Calculated properties

Si4GePt3 (space group R3); LAK; average DOS within approximately ±0.2 eV of the Fermi level: 0.221 states/eV per atom
Zn2RuLa3 (space group P4/mmm), (001) plane strained biaxially by -1.6%; hybrid DFT (HSE06); average DOS within approximately ±0.2 eV of the Fermi level: 0.838 states/eV per atom; strain-induced change in total energy: 2.847 meV/atom; average in-plane stress (tensile positive): -1.303 GPa
MoZr2S6 (space group C2/m); r2SCAN+rVV10; volume per atom: 21.6 Å³/atom
AuPdBa2P2 (space group P-6m2); MACE-MPA-0 (machine-learned potential); shear modulus (VRH average): 31.26 GPa; E_VRH: 80.70 GPa; elastic stiffness c11: 123.0 GPa; elastic stiffness c12: 52.23 GPa; elastic stiffness c13: 38.47 GPa; elastic stiffness c33: 87.12 GPa
W2AlCuO8 (space group C2/c); DFT (PBEsol); bulk modulus: 176 GPa
P2O2Te (space group I4/mmm); MACE-MPA-0 (machine-learned potential); wavenumber of the lowest-lying optical phonon at the Brillouin zone centre (negative if imaginary): -385.5 cm-1
Cd2CuTi2Zr (space group I4/mmm); AM05; average DOS within approximately ±0.4 eV of the Fermi level: 1.194 states/eV per atom; spin polarization around the Fermi energy: -2.96 %; maximum spin magnetic moment on a single atom: 0.579 μ_B
ZnCd3S2Te2 (space group P3m1), P = 1.5 GPa; DFT (r2SCAN); volume per atom: 27.7 Å³/atom
In2MgSiO6 (space group R3); MVS; theoretical E_g: 3.49 eV
Mg3CaC8 (space group Immm); DFT (PBEsol) (remark: doubtful: the cell and its end members may not have kept one structure); formation energy referenced to the P42/mnm phases of MgC2 and CaC2: 29.47 meV/atom
NbFeNiSi2 (space group I-4m2), on the lattice of ZrFeNiSi2; DFT (r2SCAN); wavenumber of the lowest-lying optical phonon at the Brillouin zone centre (negative if imaginary): 105.4 cm-1
CdAgNaSiTe4 (space group I-4); hybrid DFT (HSE06); volume per atom: 33.4 Å³/atom
V2NbB6 (space group P6/mmm); PET-OMAD-S (machine-learned potential); elastic stiffness c44: 216.9 GPa; Poisson's ratio ν_H in the Hill approximation: 0.191; longitudinal wave speed c_L in a polycrystal: 9.417 km s⁻¹; shear sound speed (polycrystalline): 5.819 km s⁻¹; θ_D from the mean sound velocity: 947.5 K
Mo2NbC2 (space group R-3m); hybrid DFT (HSE06); elastic stiffness c33: 503.7 GPa; elastic stiffness c44: 68.11 GPa; Poisson's ratio ν_H in the Hill approximation: 0.326; longitudinal wave speed c_L in a polycrystal: 7.333 km s⁻¹; shear sound speed (polycrystalline): 3.727 km s⁻¹; θ_D from the mean sound velocity: 546.8 K
IrLiS2 (space group P-3m1); HISS; θ_D from the mean sound velocity: 348.0 K
TiNbCo10 (space group C2/m); DFT (LDA); net magnetization: 0.80 μ_B/atom